crystal, space group, theory, PDOS(EF) of barium 5d orbitals per eV per atom of Ba, PDOS(EF) of gallium 4s orbitals per eV per atom of Ga, PDOS(EF) of gallium 4p orbitals per eV per atom of Ga, PDOS(EF) of americium 6d orbitals per eV per atom of Am, PDOS(EF) of americium 5f orbitals per eV per atom of Am, PDOS(EF) of selenium 4p orbitals per eV per atom of Se
Ba2GaAmSe5, #2, r²SCAN+rVV10, 0.015, 0.001, 0.004, 0.010, 1.33, 0.094